Simulation summary

With PBE0-D3(BJ)//ωB97X-D3(BJ), we obtain for gas-phase electron-impact cleavage of TaCl₄(Me-amd) into TaCl₄⁺ plus neutral dimethylacetamidinate with 2 e⁻ in the final state (Me-amd: N,N'-dimethylacetamidinato) (remark: not checked against measurements) a reaction threshold energy from thermochemistry at 0 K of 11.13 eV.
Calculations on single N atom on the Ir(111) surface bearing 1.9 CH3C5H4 per nm² (in-plane cell area 1.61 nm²) with RPBE//rev-vdW-DF2 (remark: the same calculation in rev-vdW-DF2 missed its lab check on clean surfaces) yield a formation energy (reference species: NH₃(g), H₂(g)) of 1.02 eV.
With r2SCAN+rVV10, we obtain for the band of the Si-H stretch of SiH bonded to three Si (2 modes per cell) beside the reacting site before the step Si2H6(g) → SiH3* + SiH3* (at two bonded surface atoms (bare Ge and bare Ge)) on H/Si(110) (H-capped everywhere but the reacting site) (in-plane cell area of 1.3 nm²) an intensity-weighted harmonic frequency ΣI_iω_i/ΣI_i of 2141 cm⁻¹, an anharmonic wavenumber estimated from a Morse potential of 2061 cm⁻¹ and a harmonic vibrational frequency upon H-to-D isotopic substitution of 1539 cm⁻¹.
With LAK with a full core hole on r2SCAN geometries, we obtain for an O atom (neighbours Ga at 1.81 Å (which has 4 O), In at 2.01 Å (5 O), Zn at 2.48 Å (5 O)) in amorphous mixed oxide of indium, gallium and zinc in the atomic proportions 1:2:1 (no defects, quench #6, broadening = 1 eV, energy calibrated to expt. ZnO peak) (remark: such values missed their lab check; a learned potential made the glass) an oxygen K-edge XAS onset (0.25 Mb cross-section threshold) of 531.16 eV, a centroid energy of the O K-edge absorption spectrum between 528 and 548 eV of 538.28 eV, an E_peak (O K-edge XAS, peak 1 of 3) of 532.9 eV, an O K-edge absorption peak energy (2nd of 3 peaks) of 535.9 eV and an O K-edge photoabsorption peak location (no. 3 of 3) of 546.9 eV.
With LAK ΔSCF on r2SCAN geometries, we obtain for an O atom (bonded to 3 Ti at 2.18 to 2.19 Å and 2 Zr at 2.27 to 2.36 Å; 2.9 Å from the defect's centre; 1.3 Å outside the electrode's outer plane that the polarization points away from) at H on O's site (1.2 Å outside the electrode's outer plane that the polarization points away from) in a stack of TiN(111)/orthorhombic Hf₀.₅Zr₀.₅O₂/TiN(111) stack with 5.6 additional O atoms per nm² (remark: atoms' shifts narrowly missed their lab check; one small model of the interface; the oxide has a head-to-head domain wall) an O 1s core-level shift (CLS) referenced to the same atom in the defect-free cell of 0.05 eV.
Calculations on an F atom (bonded to Nb; accepting an H bond from O; one of 5 alike) of intact adsorbed NbF5 on hydroxylated (0001) surface of α-Al₂O₃ with a bridging OH density of 15.3 nm⁻² (θ = 0.73 nm⁻²) with r2SCAN ΔSCF on r2SCAN+rVV10 geometries (remark: not checked against measurements; a bond of the surface opens; less sure, as electrons probably drifted into a level that the hole pulls down) yield a core-level F 1s binding-energy shift relative to F bonded to Nb in gaseous NbF₅, a mean over 5 such atoms of -2.87 eV and a CLS_FS of F 1s with respect to F bonded to Nb in gaseous NbF₅, a mean over 5 such atoms of -1.11 eV.
Calculations on the etch step (*O)2SiF(OH) + HF(g) + H2O(g) → (*O)2SiF2 + H2O(g) + H2O(g) (HF replacing OH, with H2O as the proton's relay) on (0001) face of alpha-quartz SiO₂ bearing 9.7 geminal silanols per square nanometer (simulation cell of 1.44 nm²) with r2SCAN+rVV10 (remark: this method missed its lab check on barriers) yield a ΔE‡ relative to the adsorbed reactants of 0.82 eV, a transition-state energy minus the sum of the isolated reactant energies of -0.30 eV, an energy barrier for the back reaction from the adsorbed product complex of 0.80 eV and an overall energy barrier (largest increase from any state to a subsequent one, including desorption) of 1.21 eV.
With r2SCAN+rVV10//rev-vdW-DF2, we obtain for the surface reaction Si₃H₈* → SiH₃SiH₂SiH₂* + H* over MnP-structured RhSi(011), Si-terminated, axes b < a < c, with a preadsorbed Cl density of 8.8 per nm² (in-plane cell area 1.58 nm²) (remark: the same calculation in rev-vdW-DF2 missed its lab check on clean surfaces' barriers; the barrier may be too low, as DFT didn't follow the whole path; the clean surface was searched harder than the layer) a transition-state energy relative to that on the clean surface, both referenced to the gas phase of 0.55 eV.
Calculations on the complex formed by a P antisite on the In site and Be incorporated on the In sublattice (P_In–Be_In) in InP (defect charge of +1) with r2SCAN yield a ⟨q_Bader⟩ over 2 In atoms at 3.5 Å from the defect centre of 0.82 e, a Bader charge of one P atom 4.0 Å from the defect center of -1.05 e, a Bader charge of one P atom 4.1 Å from the defect center of -0.56 e, a ⟨q_Bader⟩ over 2 In atoms at 5.4 Å from the defect centre of 0.82 e, a ⟨q_Bader⟩ over 2 In atoms at 5.5 Å from the defect centre of 0.82 e and a Bader charge of one In atom 6.1 Å from the defect center of 0.83 e.
Calculations on the reaction N-SiH2(NEt2)* + NH2 → N-SiH2(NH2)* + NEt2 (ligand's substitution by a radical; following N-H* + SiH2(NEt2)2 → N-SiH2(NEt2)* + HNEt2; the grafted Si is bonded to one NH of the surface) on β-Si₃N₄(0001) surface with 6.0 NH₂/nm² and 6.0 NH/nm² (A = 1.50 nm² per surface cell) with r2SCAN+rVV10 yield a R(Si-N) in the transition-state geometry, new bond of 2.21 Å, a d(Si–N) at the TS (bond cleaved) of 1.79 Å and a lower bound on the imaginary vibrational wavenumber of the transition state of 41 cm⁻¹.
With a collision-limit estimate on CCSD(T)//PBE0-D3(BJ), we obtain for the gas-phase reaction WOF4(PH3) → WOF4 + PH3 (remark: not checked against measurements) an upper limit of log10 k∞ (k∞ in s⁻¹) at 200 °C of 11.8 and an upper limit of log10 k∞ (k∞ in s⁻¹) at 300 °C of 12.6.
Calculations on an O atom (bonded to 4 Zn; 2.95 Å from the defect) at an O vacancy holding two H (charge +2; as one H on metal and a hydroxyl; the missing O was bonded to 4 Zn; nearest metals Zn at 1.9 Å, Zn at 2.0 Å, Zn at 2.4 Å, Zn at 2.7 Å and Zn at 3.5 Å) in amorphous Ga-Zn oxide (Ga:Zn = 1:5) with LAK on r2SCAN geometries (remark: such values missed their lab check; a learned potential made the glass; the sign means little, as η is near 1) yield a ¹⁷O quadrupole coupling C_Q (eQV_zz/h) of 1.66 MHz.